DFT results

Crystal & Space group & System & Theory & Remark & Result \\
\hline
MoN (molybdenum mononitride) & Pnma & interstitial B diffusion, B sitting on an N site, N displaced, lowest-diffusivity direction, parallel to [100] & PBEsol + harmonic transition-state theory on rescaled r2SCAN geometries and vibrations & not checked against measurements; most of the impurity would be trapped at vacancies, so a measured diffusivity would be lower & log10 of the diffusion coefficient in m²/s at 100 °C -41.5; log10 of the diffusion coefficient in m²/s at 400 °C -25.8; log10 of the diffusion coefficient in m²/s at 800 °C -18.6; activation energy for diffusion from the Arrhenius slope at 400 °C 2.60 eV; log10 of the diffusion pre-exponential factor D$_{0}$ (m²/s) at 400 °C -6.3 \\
NbN (niobium nitride) & P-6m2 & interstitial Cl diffusion, resting configuration: Cl substituting for N, displaced N atom pushed off its site, minimum-diffusivity direction within the (001) plane & PBEsol + harmonic transition-state theory on rescaled r2SCAN geometries and vibrations & not checked against measurements; the small cell strains the interstitial, raising its energy; the small cell strains the saddle, raising its energy; a lower path may have been missed; most of the impurity would be trapped at vacancies, so a measured diffusivity would be lower; reaching this path from the most stable site may cost more & log10 of the diffusion coefficient in m²/s at 100 °C -58.7; log10 of the diffusion coefficient in m²/s at 400 °C -35.5; log10 of the diffusion coefficient in m²/s at 800 °C -24.8; activation energy for diffusion from the Arrhenius slope at 400 °C 3.85 eV; log10 of the diffusion pre-exponential factor D$_{0}$ (m²/s) at 400 °C -6.6 \\
TiSi$_{2}$ (titanium disilicide) & Cmcm & interstitial He diffusion, slowest axis ∥ [010] & r2SCAN+rVV10 + harmonic transition-state theory on rescaled r2SCAN geometries and vibrations & not checked against measurements; the barrier within one plane is at rougher settings; most of the impurity would be trapped at vacancies, so a measured diffusivity would be lower; reaching this path from the most stable site may cost more & log10 of the diffusion coefficient in m²/s at 100 °C -27.3; log10 of the diffusion coefficient in m²/s at 400 °C -17.0; log10 of the diffusion coefficient in m²/s at 800 °C -12.3; activation energy for diffusion from the Arrhenius slope at 400 °C 1.71 eV; log10 of the diffusion pre-exponential factor D$_{0}$ (m²/s) at 400 °C -4.2 \\
an extra F atom in amorphous TaC & - & mean over cells, no tunneling & r2SCAN + harmonic transition-state theory & not checked against measurements; a site's energy may be too low, if the glass itself settled; a most stable site has a host atom moved to another place, and a lower one may have been missed; an unconverged hop may be higher; leaves out a cell with no converged saddle; for H in metallic glasses such barriers are mostly above the measured ones; a learned potential made the glass; may be off by several orders of magnitude & log10 of the diffusion coefficient in m²/s at 25 °C -62.8; log10 of the diffusion coefficient in m²/s at 100 °C -51.6; log10 of the diffusion coefficient in m²/s at 400 °C -31.7 \\